Crystal, Space group, Case, measured, Method, Result
MgCu3S2Te2, "C2, #5", -, -, r²SCAN, average DOS within approximately ±0.4 eV of the Fermi level 0.504 states/eV per atom
Ni8AgCu4Sn3, "Pmmm, #47", -, -, HSE, average DOS within approximately ±0.4 eV of the Fermi level 0.285 states/eV per atom
Ta2NbW5, "Pmm2, #25", -, -, HSE03, average DOS within approximately ±0.4 eV of the Fermi level 0.677 states/eV per atom
TiCu2Al, "Fm-3m, #225", "Nb_Cu, 1 in every 16 substituted", -, rev-vdW-DF2, average DOS within approximately ±0.4 eV of the Fermi level 0.502 states/eV per atom
Pd3Te8, "R-3, #148", "Pt_Pd, 1 in every 9 substituted", -, WC, average DOS within approximately ±0.4 eV of the Fermi level 0.521 states/eV per atom
CoPd, "P-6m2, #187", -, "CoPd (phase not stated): ordered moment 2 μB (for Co, neutron diffraction)", TPSS, average DOS within approximately ±0.4 eV of the Fermi level 1.088 states/eV per atom; degree of spin polarisation around E_F -72.74 %; maximum local spin moment 1.932 Bohr magnetons
Y3GaN, "R-3m, #166", "Si_Ga, 1 in every 7 substituted", -, TM, average DOS within approximately ±0.4 eV of the Fermi level 0.405 states/eV per atom
Ca5Bi3O12, "P-62m, #189", -, -, HSE, average DOS within approximately ±0.4 eV of the Fermi level 0.113 states/eV per atom
MgRuCoSi, "F-43m, #216", "neutral Co_Ru, supercell of 32 atoms", -, LDA, average DOS within approximately ±0.4 eV of the Fermi level 0.611 states/eV per atom
Pd5Cu2Sb, "C2/m, #12", "neutral V_Pd (next to 8 Pd and 4 Sb), supercell of 32 atoms", -, GGA-PBEsol, average DOS within approximately ±0.4 eV of the Fermi level 0.417 states/eV per atom
Ca3InNSb2, "Immm, #71", "neutral Sb_In, supercell of 35 atoms", -, LDA, average DOS within approximately ±0.4 eV of the Fermi level 0.163 states/eV per atom
ZrI2Cl, Ama2, "Hf substituting for Zr, 1 in 8", -, MS-PBEl, average DOS within approximately ±0.4 eV of the Fermi level 0.451 states/eV per atom
Hf3Pd4Si4, "Immm, #71", "Ge_Si (next to 6 Hf, 2 Pd and 1 Si), doped with 25% germanium", -, vdW-DF-C09, average DOS within approximately ±0.4 eV of the Fermi level 0.323 states/eV per atom
Hf16Zr4C15N, "Cm, #8", -, -, r²SCAN, average DOS within approximately ±0.4 eV of the Fermi level 0.276 states/eV per atom
Sr2Pt4AlGe3, P-4m2, "In substituting for Ge (4-fold site), 1 in 12", -, HSE12, average DOS within approximately ±0.4 eV of the Fermi level 0.391 states/eV per atom
Ca2BiO4, I41/amd, "Mo substituting for Bi, 1 in 4", -, GGA-PBEsol, average DOS within approximately ±0.4 eV of the Fermi level 0.203 states/eV per atom; degree of spin polarisation around E_F -12.58 %; total spin moment per cell 0.919 Bohr magnetons; maximum local spin moment 0.096 Bohr magnetons